First-principles data

- MgCd3Te4 (Amm2), As substituting for Te (next to 2 Cd and 2 Mg), 1 in 16: HSE06 hybrid DFT (remark: doubtful: it includes the strain energy of another functional's geometry) substitution energy 2.22 eV
- KCu4S3 (P4/mmm), Ba substituting for K, 1 in 4: PET-OMat-S (machine-learned potential) substitution energy -1.70 eV
- hexagonal YGaO3 (P63cm, No. 185), Cu_Ga center, 1 in every 6 substituted: r2SCAN meta-GGA substitution energy 4.03 eV
- Rh3Sn (Pm-3m, No. 221), In_Sn center, 1 in every 8 substituted: r2SCAN meta-GGA substitution energy 0.31 eV